Computed values

| Formula | Case | Functional | Remark | Result |
|---|---|---|---|---|
| TiF₄ + AlI₃ → TiF₃I + AlFI₂ (gas-phase ligand exchange) | - | collision-limit rate theory on ωB97M-V//ωB97X-D3(BJ) | not checked against measurements; no saddle was found, and the real rate may be far lower | log₁₀ of the upper-bound fraction of reactive collisions at 100 °C (infinite-pressure limit) -0.5; log₁₀ of the upper-bound fraction of reactive collisions at 200 °C (infinite-pressure limit) -0.3; log₁₀ of the upper-bound fraction of reactive collisions at 300 °C (infinite-pressure limit) -0.2; log₁₀ of the upper-bound fraction of reactive collisions at 400 °C (infinite-pressure limit) -0.1 |
| Ni(CH₂CHCH₂)₂ + Al(CH₃)₃ → Ni(CH₂CHCH₂)(CH₃) + Al(CH₂CHCH₂)(CH₃)₂ (gas-phase ligand exchange) | - | collision-limit rate theory on ωB97M-V//ωB97X-D3(BJ) | not checked against measurements; no saddle was found, and the real rate may be far lower; one step's saddle wasn't found in DFT | log₁₀ of the upper-bound fraction of reactive collisions at 100 °C (infinite-pressure limit) -17.3; log₁₀ of the upper-bound fraction of reactive collisions at 200 °C (infinite-pressure limit) -13.2; log₁₀ of the upper-bound fraction of reactive collisions at 300 °C (infinite-pressure limit) -10.6; log₁₀ of the upper-bound fraction of reactive collisions at 400 °C (infinite-pressure limit) -8.7 |
| Ti(CH₃)Cl₃ + AlH₃ → TiH(CH₃)Cl₂ + AlH₂Cl (gas-phase ligand exchange) | - | collision-limit rate theory on ωB97M-V//ωB97X-D3(BJ) | not checked against measurements; no saddle was found, and the real rate may be far lower | log₁₀ of the upper-bound fraction of reactive collisions at 100 °C (infinite-pressure limit) -1.3; log₁₀ of the upper-bound fraction of reactive collisions at 200 °C (infinite-pressure limit) -0.8; log₁₀ of the upper-bound fraction of reactive collisions at 300 °C (infinite-pressure limit) -0.5; log₁₀ of the upper-bound fraction of reactive collisions at 400 °C (infinite-pressure limit) -0.3 |
| protonolysis reaction ScCl₃ + CH₃CH(CH₃)OH → Sc(CH₃CH(CH₃)O)Cl₂ + HCl in the gas phase | - | collision-limit rate theory on ωB97M-V//ωB97X-D3(BJ) | this method missed its lab check on rates; no saddle was found, and the real rate may be far lower; the pair may be trapped as a complex | log₁₀ of the upper-bound fraction of reactive collisions at 100 °C (infinite-pressure limit) -1.8; log₁₀ of the upper-bound fraction of reactive collisions at 200 °C (infinite-pressure limit) -1.7; log₁₀ of the upper-bound fraction of reactive collisions at 300 °C (infinite-pressure limit) -1.6; log₁₀ of the upper-bound fraction of reactive collisions at 400 °C (infinite-pressure limit) -1.5 |
| HfF₄ + BH₃ → HfHF₃ + BH₂F (gas-phase ligand exchange) | - | collision-limit rate theory on ωB97M-V//ωB97X-D3(BJ) | not checked against measurements; no saddle was found, and the real rate may be far lower | log₁₀ of the upper-bound fraction of reactive collisions at 100 °C (infinite-pressure limit) -7.6; log₁₀ of the upper-bound fraction of reactive collisions at 200 °C (infinite-pressure limit) -5.8; log₁₀ of the upper-bound fraction of reactive collisions at 300 °C (infinite-pressure limit) -4.6; log₁₀ of the upper-bound fraction of reactive collisions at 400 °C (infinite-pressure limit) -3.8 |
| gas-phase oxidative addition CoCp(CO) + SiH2Cl2 → Co(SiH2Cl)CpCl(CO) | - | collision-limit rate theory on ωB97M-V//ωB97X-D3(BJ) | this method missed its lab check on rates; no saddle was found, and the real rate may be far lower; needs a change of spin, so may be far slower; may be far slower at low pressure | log10 of an upper bound on the reaction probability per collision (100 °C, singlet path, high-pressure limit) -2.1; log10 of an upper bound on the reaction probability per collision (200 °C, singlet path, high-pressure limit) -3.0; log10 of an upper bound on the reaction probability per collision (300 °C, singlet path, high-pressure limit) -3.6; log10 of an upper bound on the reaction probability per collision (400 °C, singlet path, high-pressure limit) -4.0 |
| gas-phase reaction Al(CH3CH(CH3)O)(CH3)2 + Si(NH2)(OSiH3)3 → Al(NHSi(OSiH3)3)(CH3)2 + CH3CH(CH3)OH | second reactant: a molecular model of an amino group on oxide; surface modeled: silicon oxynitride | collision-limit rate theory on ωB97M-V//ωB97X-D3(BJ) | not checked against measurements; no saddle was found, and the real rate may be far lower; the pair has a much lower bound form, so the molecule may stay on the site instead; the new group bends back onto the metal, which a surface may not allow | log₁₀ of the upper-bound fraction of reactive collisions at 100 °C (infinite-pressure limit) -6.1; log₁₀ of the upper-bound fraction of reactive collisions at 200 °C (infinite-pressure limit) -5.2; log₁₀ of the upper-bound fraction of reactive collisions at 300 °C (infinite-pressure limit) -4.6; log₁₀ of the upper-bound fraction of reactive collisions at 400 °C (infinite-pressure limit) -4.2 |
| gas-phase conversion of IrCl(CO)₃ to Ir(NH₂NH)(CO)₃ via protonolysis by N₂H₄ with release of HCl | - | collision-limit rate theory on ωB97M-V//ωB97X-D3(BJ) | this method missed its lab check on rates; no saddle was found, and the real rate may be far lower | log₁₀ of the upper-bound fraction of reactive collisions at 100 °C (infinite-pressure limit) -12.6; log₁₀ of the upper-bound fraction of reactive collisions at 200 °C (infinite-pressure limit) -10.0; log₁₀ of the upper-bound fraction of reactive collisions at 300 °C (infinite-pressure limit) -8.4; log₁₀ of the upper-bound fraction of reactive collisions at 400 °C (infinite-pressure limit) -7.2 |
| MoO₂Br₂ + AlCl₃ → MoO₂BrCl + AlBrCl₂ (gas-phase ligand exchange) | - | collision-limit rate theory on ωB97M-V//ωB97X-D3(BJ) | not checked against measurements; no saddle was found, and the real rate may be far lower | log₁₀ of the upper-bound fraction of reactive collisions at 100 °C (infinite-pressure limit) -0.3; log₁₀ of the upper-bound fraction of reactive collisions at 200 °C (infinite-pressure limit) -0.2; log₁₀ of the upper-bound fraction of reactive collisions at 300 °C (infinite-pressure limit) -0.2; log₁₀ of the upper-bound fraction of reactive collisions at 400 °C (infinite-pressure limit) -0.2 |
| HfCl₄ + AlH₃ → HfHCl₃ + AlH₂Cl (gas-phase ligand exchange) | - | collision-limit rate theory on ωB97M-V//ωB97X-D3(BJ) | not checked against measurements; no saddle was found, and the real rate may be far lower | log₁₀ of the upper-bound fraction of reactive collisions at 100 °C (infinite-pressure limit) -3.1; log₁₀ of the upper-bound fraction of reactive collisions at 200 °C (infinite-pressure limit) -2.2; log₁₀ of the upper-bound fraction of reactive collisions at 300 °C (infinite-pressure limit) -1.5; log₁₀ of the upper-bound fraction of reactive collisions at 400 °C (infinite-pressure limit) -1.1 |
| ZrF₄ + Al(CH₃)₂Cl → ZrClF₃ + Al(CH₃)₂F (gas-phase ligand exchange) | - | collision-limit rate theory on ωB97M-V//ωB97X-D3(BJ) | not checked against measurements; no saddle was found, and the real rate may be far lower; the pair may be trapped as a complex | log₁₀ of the upper-bound fraction of reactive collisions at 100 °C (infinite-pressure limit) -0.1; log₁₀ of the upper-bound fraction of reactive collisions at 200 °C (infinite-pressure limit) -0.1; log₁₀ of the upper-bound fraction of reactive collisions at 300 °C (infinite-pressure limit) -0.1; log₁₀ of the upper-bound fraction of reactive collisions at 400 °C (infinite-pressure limit) -0.1 |
| the gas-phase ligand exchange ScCl3 + Zn(C2H5)2 → Sc(C2H5)Cl2 + Zn(C2H5)Cl | - | collision-limit rate theory on ωB97M-V//ωB97X-D3(BJ) | not checked against measurements; no saddle was found, and the real rate may be far lower | log₁₀ of the upper-bound fraction of reactive collisions at 100 °C (infinite-pressure limit) -4.0; log₁₀ of the upper-bound fraction of reactive collisions at 200 °C (infinite-pressure limit) -3.1; log₁₀ of the upper-bound fraction of reactive collisions at 300 °C (infinite-pressure limit) -2.4; log₁₀ of the upper-bound fraction of reactive collisions at 400 °C (infinite-pressure limit) -2.0 |
| gas-phase conversion of ZrCl₄ to Zr(HCOO)Cl₃ via protonolysis by HCOOH with release of HCl | - | collision-limit rate theory on ωB97M-V//ωB97X-D3(BJ) | this method missed its lab check on rates; no saddle was found, and the real rate may be far lower | log₁₀ of the upper-bound fraction of reactive collisions at 100 °C (infinite-pressure limit) -0.3; log₁₀ of the upper-bound fraction of reactive collisions at 200 °C (infinite-pressure limit) -0.4; log₁₀ of the upper-bound fraction of reactive collisions at 300 °C (infinite-pressure limit) -0.4; log₁₀ of the upper-bound fraction of reactive collisions at 400 °C (infinite-pressure limit) -0.4 |
| the gas-phase protolysis CuCl + N2H4 → Cu(NH2NH) + HCl | - | collision-limit rate theory on ωB97M-V//ωB97X-D3(BJ) | this method missed its lab check on rates; no saddle was found, and the real rate may be far lower; the pair may be trapped as a complex | log₁₀ of the upper-bound fraction of reactive collisions at 100 °C (infinite-pressure limit) -20.6; log₁₀ of the upper-bound fraction of reactive collisions at 200 °C (infinite-pressure limit) -16.2; log₁₀ of the upper-bound fraction of reactive collisions at 300 °C (infinite-pressure limit) -13.3; log₁₀ of the upper-bound fraction of reactive collisions at 400 °C (infinite-pressure limit) -11.2 |
| gas-phase conversion of GaF₃ to Ga(NH₂NH)F₂ via protonolysis by N₂H₄ with release of HF | - | collision-limit rate theory on ωB97M-V//ωB97X-D3(BJ) | this method missed its lab check on rates; no saddle was found, and the real rate may be far lower; the pair may be trapped as a complex | log₁₀ of the upper-bound fraction of reactive collisions at 100 °C (infinite-pressure limit) -4.4; log₁₀ of the upper-bound fraction of reactive collisions at 200 °C (infinite-pressure limit) -3.5; log₁₀ of the upper-bound fraction of reactive collisions at 300 °C (infinite-pressure limit) -2.9; log₁₀ of the upper-bound fraction of reactive collisions at 400 °C (infinite-pressure limit) -2.4 |
| the gas-phase reaction Ru(cyclo[CHCHCHCHN])(EtCp) + SiF(OSiH3)3 → Ru(EtCp)F + Si(OSiH3)3(cyclo[NCHCHCHCH]) | second reactant: a molecular model of a fluoride; surface modeled: silica | collision-limit rate theory on ωB97M-V//ωB97X-D3(BJ) | not checked against measurements; no saddle was found, and the real rate may be far lower | log₁₀ of the upper-bound fraction of reactive collisions at 100 °C (infinite-pressure limit) -31.3; log₁₀ of the upper-bound fraction of reactive collisions at 200 °C (infinite-pressure limit) -24.4; log₁₀ of the upper-bound fraction of reactive collisions at 300 °C (infinite-pressure limit) -19.9; log₁₀ of the upper-bound fraction of reactive collisions at 400 °C (infinite-pressure limit) -16.8 |